{"formula": "bare TiN(100)", "case": "trimethylindium adsorbed on a full inhibitor layer of aniline (bound by aniline → C6H6N* + ½ H2; 4.5 per nm²), less one molecule per cell,, 1.78 nm² cell", "xc": "transition-state theory on rev-vdW-DF2//r²SCAN+rVV10", "remark": "not checked against measurements; with estimated vibrations", "Arrhenius E_a for molecular desorption at 250 °C [eV]": 0.78, "lg(k_des/s⁻¹), molecular desorption, T = 150 °C": 9.0, "lg(k_des/s⁻¹), molecular desorption, T = 250 °C": 10.8, "lg(k_des/s⁻¹), molecular desorption, T = 350 °C": 12.0}
{"formula": "monoclinic HfO2(-111) hydroxylated to 2.3 OH/nm² at terminal sites and 2.3 OH/nm² at bridging sites", "case": "reaction O-[C3H9Si]* + MoO2Cl2 → O-MoOCl2(O[C3H9Si])* at a full inhibitor layer of (dimethylamino)trimethylsilane (bound by SiMe3(NMe2) + H* → SiC3H9* + C2H7N; 3.1 per nm²), less one molecule per cell,, supercell area of 1.31 nm²", "xc": "r²SCAN+rVV10", "remark": "the reference layer relaxed to a lower form", "shorter active Si-O distance in the transition state [Å]": 1.81, "longer active Si-O distance in the transition state [Å]": 2.19, "reacting Mo-O distance at the transition state [Å]": 1.99}
{"formula": "bare (111) face of copper", "case": "(cyclopentadienyl)trimethoxohafnium adsorbed on a full inhibitor layer of aniline (bound by aniline → C6H6N* + ½ H2; 5.4 per nm²), supercell area of 1.48 nm²", "xc": "transition-state theory on optB88-vdW//r²SCAN+rVV10", "remark": "not checked against measurements; with estimated vibrations", "lg(k_des/s⁻¹), molecular desorption, T = 150 °C": 11.5, "lg(k_des/s⁻¹), molecular desorption, T = 250 °C": 12.8}
{"formula": "amorphous SiO2 with 4.1 OH/nm²", "case": "MoCl5 adsorbed on a full inhibitor layer of phenol (bound by phenol + OH* → C6H5O* + H2O; 4.1 per nm²), supercell area of 1.45 nm²", "xc": "HSE06-D3(BJ)//r²SCAN+rVV10", "remark": "not checked against measurements; one patch of a glass that a learned potential made; the slab has a lower form", "E_ads of the molecule (negative = bound) [eV]": -0.78}
{"formula": "bare (110) face of tungsten", "case": "bis(acetylacetonato)dioxomolybdenum adsorbed on a full inhibitor layer of bis(dimethylamino)dimethylsilane (bound by SiMe2(NMe2)2 → SiC4H12N* + C2H6N*; 1.3 per nm²), less one molecule per cell,, supercell area of 1.48 nm²", "xc": "r²SCAN+rVV10", "remark": "not checked against measurements", "E_ads of the molecule (negative = bound) [eV]": -6.12}